First-principles data

PBEsol predicts that the band of the C-C stretch of CH bonded to two C and Hf (the lower in wavenumber of 2 such; 2 modes per cell) at the reacting site after the step O-Hf(C5H5)2Cl* + H2O → O-Hf(C5H5)2(OH)* + HCl (earlier: HfCp2Cl2 binds at O-H and loses Cl as HCl) on hydroxylated α-cristobalite SiO₂(101) (single silanols, 4.9 OH/nm²) (cell covering 1.6 square nanometres) (remark: such values missed their lab check in r2SCAN+rVV10; another conformer than in r2SCAN+rVV10; the product may have lower forms) has a mean harmonic wavenumber weighted by IR intensity of 1138 cm⁻¹.